With PBEsol on HSE06 geometries, we obtain for As on Si's site next to Pt on Si's site in diamond cubic Si (Fd-3m) (charge 0, spin 1/2, about Cs symmetry, nucleus: Si with 1 Pt at 2.31 Å and 3 Si at 2.33 to 2.39 Å, 2.31 Å from the atom with the most spin) a Voronoi spin population of the atom of 0.021 electrons.
Calculations on the complex formed by substitutional titanium on the silicon site and a nitrogen vacancy in beta-Si3N4 (charge -2, spin 1/2, on the N site with 3 Si at a mean 1.74 Å, about Cs symmetry, nucleus: Ti with 3 N at 2.00 to 2.02 Å, part of the defect and with the most spin) with HSE06 yield a Voronoi spin population of the atom of 0.830 electrons, a s-orbital spin population in the atom's PAW sphere of 0.007 electrons, a net p-electron spin within the atom's projector augmented-wave sphere of 0.012 electrons and a d-projected spin magnetization within the atom's PAW sphere of 0.723 electrons.
Calculations on the complex formed by substitutional nitrogen on the oxygen site and an oxygen vacancy in HfSiO4 (#141) (charge 0, spin 1/2, about Cs symmetry, nucleus: Hf with 7 O at 2.04 to 2.23 Å, 3.71 Å from the atom with the most spin) with HSE06 (remark: this charge is never the stable one) yield a Voronoi spin population of the atom of 0.113 electrons, a s-orbital spin population in the atom's PAW sphere of 0.001 electrons, a net p-electron spin within the atom's projector augmented-wave sphere of 0.004 electrons and a d-projected spin magnetization within the atom's PAW sphere of 0.040 electrons.
Calculations on substitutional magnesium on the silicon site in 4H-SiC (#186) (4H polytype, charge -1, spin 1/2, on the quasi-cubic site of Si, about Cs symmetry, nucleus: Si with 4 C at 1.86 to 1.89 Å, 1.86 Å from the atom with the most spin) with HSE06 yield a Voronoi spin population of the atom of 0.004 electrons, a s-orbital spin population in the atom's PAW sphere of -0.003 electrons, a net p-electron spin within the atom's projector augmented-wave sphere of -0.008 electrons and a d-projected spin magnetization within the atom's PAW sphere of 0.010 electrons.
With r2SCAN on HSE06 geometries, we obtain for the complex formed by nitrogen at an interstitial site and nitrogen at an interstitial site in monoclinic HfO2 (#14) (charge -1, spin 1/2, about Ci symmetry, nucleus: Hf with 7 O at 2.04 to 2.28 Å and 1 N at 2.43 Å, 2.43 Å from the atom with the most spin, mean of 2 alike) a Voronoi spin population of the atom of 0.025 electrons.
Calculations on substitutional iron on the tin site in rutile SnO2 (charge 0, spin 2, about D2h symmetry, nucleus: Sn with 6 O at 2.05 to 2.11 Å, 3.16 Å from the atom with the most spin, mean of 2 alike) with HSE06 yield a Voronoi spin population of the atom of 0.007 electrons, a s-orbital spin population in the atom's PAW sphere of 0.006 electrons, a net p-electron spin within the atom's projector augmented-wave sphere of 0.004 electrons and an atomic f spin population ρf (PAW sphere) of 0.001 electrons.
With r2SCAN on HSE06 geometries, we obtain for gold at an interstitial site in alpha-quartz SiO2 (#154) (charge 0, spin 1/2, about C1 symmetry, nucleus: Si with 4 O at 1.62 to 1.71 Å and 1 Au at 2.42 Å, 2.42 Å from the atom with the most spin) (remark: this charge is never the stable one) a Voronoi spin population of the atom of 0.083 electrons.
Calculations on the complex formed by antisite oxygen on the nitrogen sublattice and a nitrogen vacancy in Si2N2O (#36) (charge +1, spin 1/2, about C1 symmetry, nucleus: Si with 1 O at 1.61 Å and 2 N at 1.70 to 1.72 Å, with the most spin) with PBEsol on HSE06 geometries (remark: this charge is never the stable one) yield a Voronoi spin population of the atom of 0.262 electrons.
Calculations on the complex formed by substitutional tin on the gallium site and a zinc vacancy in InGaZnO4 (#10) (Ga and Zn ordered in rows, charge 0, spin 1/2, about C1 symmetry, nucleus: Sn with 5 O at 1.95 to 2.05 Å, part of the defect, 4.84 Å from the atom with the most spin) with r2SCAN on HSE06 geometries (remark: this charge is never the stable one) yield a Voronoi spin population of the atom of 0.000 electrons.
Calculations on interstitial C in zinc-blende GaAs (F-43m) (charge 0, spin 1, about Cs symmetry, nucleus: Ga with 4 As at 2.41 to 2.44 Å, 3.52 Å from the atom with the most spin, mean of 2 alike) with PBEsol on HSE06 geometries yield a Voronoi spin population of the atom of 0.051 electrons.
Calculations on the gallium self-interstitial in cubic GaP (charge 0, spin 1/2, about Cs symmetry, nucleus: Ga with 4 P at 2.33 to 2.38 Å, 2.93 Å from the atom with the most spin) with DD-PBE0 on HSE06 geometries (remark: this charge is never the stable one; the state is in doubt) yield a Voronoi spin population of the atom of 0.021 electrons.
With PBEsol on HSE06 geometries, we obtain for substitutional nitrogen on the oxygen site in cubic Y2O3 (charge +2, spin 1/2, about C1 symmetry, nucleus: Y with 6 O at 2.16 to 2.56 Å, 3.43 Å from the atom with the most spin, mean of 2 alike) a Voronoi spin population of the atom of 0.005 electrons.